Simulation summary

crystal & symmetry & theory & remark & formation energy [eV/atom] \\
\hline
InGa$_{6}$P$_{6}$Sb & #160 & r2SCAN & - & -0.40 \\
NiLuP$_{2}$ & #129 & r2SCAN & - & -1.03 \\
RuPd$_{8}$Fe$_{2}$ & #12 & MACE-MPA-0 (machine-learned potential) & - & 0.01 \\
NiPt$_{2}$Ti$_{3}$Si$_{3}$ & #156 & HSE06 & doubtful: it includes the strain energy of another functional's geometry & -1.00 \\